[PBEsol] monoclinic Ba3In2Ge4(110) surface (C2/m, monoclinic), 8.4 Å slab: electron work function = 2.8 eV
[r2SCAN] YAuBi2 (P4/mmm), neutral Y-on-Bi antisite, 32-atom cell: average outward relaxation of the first-neighbor shell around the defect = -0.026 Å, maximum displacement of a host atom from its unrelaxed position = 0.403 Å
[HSE06] tetragonal Y2CoAl4Ge2 (I4/mmm, tetragonal): D(E) averaged from about 0.2 eV below to about 0.2 eV above EF = 0.173 states/eV per atom
[PBEsol] hexagonal ScCo6Ge4Si2 (P6/mmm, hexagonal) (remark: without LO-TO splitting): highest-frequency Γ mode without LO–TO splitting = 435 cm⁻¹